Computed values

When LiVPO (Pmma, orthorhombic) is calculated with DFT (r2SCAN), the formation energy is -1.50 eV/atom. When Zr4MoGa3 (I4/mcm, tetragonal) is calculated with DFT-PBEsol, the computed band gap is 0.00 eV.